Simulation summary

ZrCuGeAs in P4/nmm
functional: r²SCAN with spin–orbit coupling
remark: The undoped crystal's own electrons and holes change the coefficient by 10 μV/K or more up to 10²¹ per cm³ at 300 K, up to 10²¹ at 600 K and up to 10²¹ at 900 K, and the second set's often at heavier doping and lower temperature too. Those values, of which some even have their sign reversed, hang on the overlap, and on giving electrons and holes the same relaxation time. r2SCAN can close a real gap
undoped a-axis Seebeck coefficient at 300 K: -9 uV/K

Fr3VCl6·4H2O in Immm
functional: r²SCAN with spin–orbit coupling
magnetocrystalline anisotropy K: 0.0004 MJ/m³
MCA energy: 0.0011 meV per magnetic atom

orthorhombic Ga2Ba5N4 in #64
functional: r²SCAN+rVV10
net magnetic moment μ: 0.00 Bohr magnetons per atom

monoclinic PtBa4P in #10
functional: r²SCAN+rVV10
net magnetic moment μ: 0.00 Bohr magnetons per atom

MnSi2O5 in C2/c
functional: r²SCAN with spin–orbit coupling
Mn orbital moment for magnetization along the b axis: 0.002 μB
orbital moment μL of Mn for spins parallel to [1 0 −0.18]: 0.002 μB

orthorhombic AlFe5Zr2B2 in #55
functional: r²SCAN with spin–orbit coupling
orbital contribution to the B magnetic moment with spins oriented along the c axis: 0.000 μB
B orbital moment for magnetization along the b axis: -0.002 μB

orthorhombic AlIrRhY2 in #44, iridium-193 Mössbauer spectra
functional: r2SCAN
QS(Ir): -5.92 mm/s
zz component of the Ir electric-field-gradient tensor in its principal axis system: -35.6 ×10²¹ V/m²
electric field gradient asymmetry η at the iridium nucleus: 0.70

LaB3O6 in C2/c, electrons
functional: HSE06 with spin–orbit coupling
Seebeck coefficient S at T = 300 K and doping concentration 1e+18 cm⁻³: -682 uV/K
Seebeck coefficient S at T = 300 K and doping concentration 1e+19 cm⁻³: -484 uV/K
Seebeck coefficient S at T = 300 K and doping concentration 1e+20 cm⁻³: -289 uV/K
Seebeck coefficient S at T = 300 K and doping concentration 1e+21 cm⁻³: -116 uV/K

Y12Co6Zn in Im-3
functional: r2SCAN
G-modulus: 25.6 GPa
universal anisotropic index: 0.12

Fe2Co3Si in Cmmm
functional: r²SCAN with spin–orbit coupling
magnetocrystalline anisotropy K: 0.24 MJ/m³
MCA energy: 0.020 meV per magnetic atom
magnetocrystalline anisotropy field μ₀H_A: 0.33 T
magnetic hardness parameter κ: 0.30
theoretical (BH)_max: 401 kJ/m³

rhombohedral AuPd3Sc4 in #166
functional: r2SCAN
zz component of the Au electric-field-gradient tensor in its principal axis system: 0.97 ×10²¹ V/m²
electric field gradient asymmetry η at the gold nucleus: 0.00
Au quadrupolar coupling magnitude: 12.8 MHz
maximum gold nuclear quadrupole resonance (NQR) frequency: 6.41 MHz

monoclinic SnHgCu2Se2S2 in #5
functional: GW (G0W0@HSE06)
calculated min. direct gap: 0.63 eV

Ca2Rh3PtGe4 in P-4m2
functional: r2SCAN
zz component of the Pt electric-field-gradient tensor in its principal axis system: 9.31 ×10²¹ V/m²
electric field gradient asymmetry η at the platinum nucleus: 0.00

orthorhombic Ba2P in #64
functional: r²SCAN+rVV10
zz component of the Ba electric-field-gradient tensor in its principal axis system: 0.53 ×10²¹ V/m²
electric field gradient asymmetry η at the barium nucleus: 0.20
Ba quadrupolar coupling magnitude: 3.04 MHz
maximum barium nuclear quadrupole resonance (NQR) frequency: 1.53 MHz
zz component of the P electric-field-gradient tensor in its principal axis system: 1.01 ×10²¹ V/m²
electric field gradient asymmetry η at the phosphorus nucleus: 0.03

Si0.3636N0.1818O0.4545 glass, C_{N}, arithmetic mean over sites
functional: HSE06
remark: this method failed its lab check in oxides; a learned potential made the glass; HSE06 spreads holes too much in silica
trap level Et − Ev (+1/0): 0.53 eV
trap depth Ec − Et (+1/0): 4.92 eV
trap level Et − Ev (0/-1): 2.60 eV
trap depth Ec − Et (0/-1): 2.86 eV

tetragonal Al3Cu2Co in #123
functional: r²SCAN with spin–orbit coupling
orbital contribution to the Co magnetic moment with spins oriented along the c axis: 0.025 μB
mL(Co) with spins along the a direction: 0.025 μB

RbPbCo2Cl8 in R-3
functional: r²SCAN+U+rVV10
electric field gradient asymmetry η at the rubidium nucleus: 0.00
Rb quadrupolar coupling magnitude: 0.213 MHz
maximum rubidium nuclear quadrupole resonance (NQR) frequency: 0.106 MHz
electric field gradient asymmetry η at the lead nucleus: 0.00

TlHgScBr6 in P312
functional: r²SCAN+rVV10
zz component of the Hg electric-field-gradient tensor in its principal axis system: 0.77 ×10²¹ V/m²
electric field gradient asymmetry η at the mercury nucleus: 0.00
Hg quadrupolar coupling magnitude: 7.23 MHz
maximum mercury nuclear quadrupole resonance (NQR) frequency: 3.61 MHz

monoclinic Pt4FeNb in #12
functional: r²SCAN with spin–orbit coupling
orbital moment μL of Nb for spins parallel to [−0.13 0 1]: -0.018 μB
orbital moment μL of Fe for spins parallel to [−0.13 0 1]: 0.061 μB
orbital moment μL of Nb for spins parallel to [1 0 0.44]: -0.019 μB
orbital moment μL of Fe for spins parallel to [1 0 0.44]: 0.052 μB

orthorhombic AlTiZr in #63
functional: r2SCAN
Curie–Weiss temperature: 28 K

RbAuHfTe3 in P21/m
functional: r²SCAN+rVV10
Au quadrupolar coupling magnitude: 51.2 MHz
maximum gold nuclear quadrupole resonance (NQR) frequency: 28.0 MHz
electric field gradient asymmetry η at the hafnium nucleus: 0.16

TaN–F-terminated diamond(111) interface
functional: r2SCAN
interface energy per unit area: -4.67 J m⁻²

wolframite-type MoMgO4, Co_{Mg}, growth conditions most conducive to defect formation
functional: r²SCAN with HSE06 band edges
remark: further charges may be stable
formation energy for EF in the middle of the band gap: 0.02 eV

Li3NbO4 in I-43m, W on Nb's site, in the growth that favours it most
functional: r²SCAN with HSE06 band edges
formation energy (charge +1, Fermi level at VBM): -3.64 eV
formation energy (charge 0, Fermi level at VBM): 0.90 eV
formation energy (charge -1, Fermi level at VBM): 5.83 eV

hexagonal AuAgLa in #187, gold-197 Mössbauer spectra
functional: r2SCAN
QS(Au): 3.16 mm/s
zz component of the Au electric-field-gradient tensor in its principal axis system: 29.8 ×10²¹ V/m²
electric field gradient asymmetry η at the gold nucleus: 0.00

triclinic TiHfO4 in #2
functional: r2SCAN
polaron-renormalized hole effective mass: 4.9 mₑ

cubic SnCs2I6 in #225
functional: MS2
calculated VBM–CBM gap: 0.67 eV

triclinic NbFeF6 in #2
functional: r²SCAN+U
rms displacement of F along the a axis at 298 K: 0.146 Å
√⟨u_b²⟩ of F at 298 K: 0.145 Å
rms vibrational amplitude of fluorine in the c direction at 298 K: 0.144 Å

monoclinic FeSrO2Br in #12
functional: r²SCAN with spin–orbit coupling
magnetocrystalline anisotropy K: 0.12 MJ/m³
MCA energy: 0.071 meV per magnetic atom

tetragonal Fe2NbB2 in #139
functional: r²SCAN with spin–orbit coupling
mL(Nb) with spins along the a direction: -0.006 μB
mL(Fe) with spins along the a direction: 0.045 μB

spinel In5AgS8, Mn_{In}, 16e position (0.63, 0.63, 0.63), grown under conditions most conducive to this defect
functional: r²SCAN with HSE06 band edges
formation energy for EF in the middle of the band gap: 0.15 eV

monoclinic BiSb3Te6 in #8
functional: HSE06 with spin–orbit coupling
intrinsic thermopower along the most conductive direction at 300 K: 9 uV/K
intrinsic thermopower along the most conductive direction at 900 K: 9 uV/K
thermoelectric power of the undoped crystal along its second-best conducting axis at 300 K: -11 uV/K